Simulation summary

Within PET-OMat-S (machine-learned potential), ZrRhPdPt (No. 47) is found to have an incompressibility of 195 GPa.
FeAl2B2 (P4/mbm) was studied in DFT-r2SCAN, where its incompressibility equals 204 GPa.
Sr2SnTe3 (No. 164) (cell parameters taken from Ca2SnTe3) was studied in DFT-HSE06, where its incompressibility equals 55 GPa.
HgSnGePAs (No. 6) was studied in DFT-r2SCAN, where its incompressibility equals 43 GPa.
Within BEEF-vdW, Al4NPAs2 (No. 115) is found to have an incompressibility of 86 GPa.
Within EAM (force field), CoAg5Al (I4mm) is found to have an incompressibility of 111 GPa.
Within DFT-PBEsol, Fe6Mn5Ni (Immm) (remark: doubtful) is found to have an incompressibility of 220 GPa.
W3Co3Al2 (No. 155) was studied in EAM (force field), where its incompressibility equals 178 GPa.
La2PtPd (No. 26) was studied in PET-OMat-S (machine-learned potential), where its incompressibility equals 76 GPa.
Cs2NaScCl6 double perovskite (No. 225) (cell parameters taken from Cs2NaTbCl6) was studied in DFT-r2SCAN, where its incompressibility equals 15 GPa.
Within PET-OMat-S (machine-learned potential), Nb2CoNiSi2 (No. 166) is found to have an incompressibility of 159 GPa.
Experimentally, Co (hexagonal, P63/mmc) has a bulk modulus of 190.4 GPa (single crystal, 298 K, Reuss value from single-crystal elastic constants). Co (No. 166) was studied in PET-OMat-S (machine-learned potential), where its incompressibility equals 161 GPa.